DFT results

Task: estimate the r²SCAN+SOC result for a Sn_Si center in Au₄Si [C222₁, No. 20] (on 1 of 6 sublattice sites) (remark: doubtful: it includes the strain energy of another functional's geometry).
Answer: substitution energy 0.49 eV

Task: estimate the DFT (PBEsol) result for a Zr_Y center (next to 3 As, 2 Bi and 1 Se) in Y₄BiAs₂Se [P2/m, No. 10] (on 1 of 16 sublattice sites).
Answer: substitution energy 1.21 eV

Q: What does DFT (r2SCAN) give for a Cd_Ga center in In₃Ga₂AlSb₆ [P-4m2, No. 115] (on 1 of 4 sublattice sites)?
A: The substitution energy is 0.58 eV.

Task: estimate the PET-OMat-S+D3(BJ) (machine-learned potential) result for an Ir_Ga center in beta-gallium selenide (on 1 of 16 sublattice sites).
Answer: substitution energy 2.74 eV

Task: estimate the HSE06+D3(BJ) result for a Cd_In center (site 1 of 5) in In₅Ga₃Te₂Se₆ [P1, No. 1] (on 1 of 10 sublattice sites) (remark: doubtful: it includes the strain energy of another functional's geometry).
Answer: substitution energy 0.96 eV

Task: estimate the DFT (r2SCAN) result for Ta substituting for W (site 1 of 2) in Ca3WO6 [R-3] (1 in 4) (remark: doubtful).
Answer: substitution energy 0.17 eV

Q: What does DFT (PBEsol) give for a Ti_Sr center in SrCu₂O₃ [Cmmm, No. 65] (on 1 of 6 sublattice sites) (remark: doubtful)?
A: The substitution energy is 0.08 eV.

Task: estimate the DFT (PBEsol) result for a Ru_In center in WZ indium phosphide (on 1 of 24 sublattice sites).
Answer: substitution energy 1.63 eV

Task: estimate the DFT (PBEsol) result for a Pt_Cu center (site 3 of 5) in LaCu₁₀In [Pmmm, No. 47] (on 1 of 20 sublattice sites).
Answer: substitution energy -0.88 eV

Q: What does hybrid DFT (HSE06) give for Pt substituting for Ag in Ag2CO3 [P21/m] (1 in 12) (remark: doubtful: it includes the strain energy of another functional's geometry)?
A: The substitution energy is 1.18 eV.

Task: estimate the optB88-vdW result for an I_Se center in Pb₃S₂Se [C2/c, No. 15] (on 1 of 6 sublattice sites) (remark: doubtful: it includes the strain energy of another functional's geometry).
Answer: substitution energy 0.05 eV

Task: estimate the PET-OMat-S (machine-learned potential) result for a Bi_Zr center in Zr₄Nb₂C₃N₃ [C2/m, No. 12] (on 1 of 12 sublattice sites).
Answer: substitution energy 7.26 eV

Task: estimate the DFT (PBEsol) result for an Al_Zn center (next to 4 Ir and 4 Zn) in TaIrZn₂ [F-43m, No. 216] (on 1 of 16 sublattice sites).
Answer: substitution energy -0.56 eV

Q: What does rVV10 give for a Cu_Sn center in Pb₃SnS₄ [Pm, No. 6] (on 1 of 4 sublattice sites)?
A: The substitution energy is 1.30 eV.

Task: estimate the hybrid DFT (HSE06) result for an In_Ge center (site 2 of 3) in ordered Sn₀.₄Ge₀.₆ [C2/m, No. 12] (on 1 of 18 sublattice sites) (remark: doubtful: it includes the strain energy of another functional's geometry).
Answer: substitution energy 0.20 eV

Task: estimate the r²SCAN+rVV10 result for a Tl_In center (next to 4 P) in AgIn₃P₂Se₂ [P-4m2, No. 115] (on 1 of 12 sublattice sites).
Answer: substitution energy 1.06 eV

Q: What does SevenNet-0+D3(BJ) (machine-learned potential) give for a Ba_Ca center (site 2 of 2) in two-layer pseudowollastonite (calcium metasilicate) (on 1 of 6 sublattice sites)?
A: The substitution energy is 0.62 eV.

Q: What does hybrid DFT (HSE06) give for a Sc_Al center (site 3 of 4) in GaAl₂N₂P [P1, No. 1] (on 1 of 8 sublattice sites) (remark: doubtful: it includes the strain energy of another functional's geometry)?
A: The substitution energy is -1.50 eV.

Task: estimate the PET-OMat-S+D3(BJ) (machine-learned potential) result for a Sn_Se center (site 2 of 3) in zirconium triselenide [P2₁/m, No. 11] (on 1 of 24 sublattice sites).
Answer: substitution energy 0.41 eV

Q: What does hybrid DFT (HSE06) give for an As_O center (site 8 of 8) in silica [C2/m, No. 12] (on 1 of 24 sublattice sites)?
A: The substitution energy is 6.28 eV.

Task: estimate the DFT (PBEsol) result for a Pb_Tl center in thallium chloride [Fm-3m, No. 225] (on 1 of 16 sublattice sites).
Answer: substitution energy 1.18 eV

Task: estimate the DFT (r2SCAN) result for Fe substituting for Ga (site 4 of 6) in Ga6N3As2Sb [Cm] (1 in 18).
Answer: substitution energy 0.16 eV

Task: estimate the PET-OMat-S (machine-learned potential) result for a Mo_Si center in Cr3Si-type Nb₃Si (on 1 of 8 sublattice sites).
Answer: substitution energy 1.25 eV

Q: What does DFT (r2SCAN) give for a Pb_Sc center in NiAs-type scandium monotelluride (on 1 of 24 sublattice sites)?
A: The substitution energy is 2.81 eV.